DFT results

We ran r2SCAN+rVV10 on 3-hexyne adsorbed on amorphous SiO2 with 4.1 F per nm² (coverage 0.69 per nm², intact) (remark: one small patch, and a learned potential made the glass; the surface is metastable, as it has a lower form) and found that its surface deformation energy is 0.01 eV, its adsorbate deformation energy is 0.00 eV, its E$_{int}$ between the deformed adsorbate and surface is -0.60 eV and its dispersion component of the adsorption energy from the nonlocal correlation functional is -0.42 eV.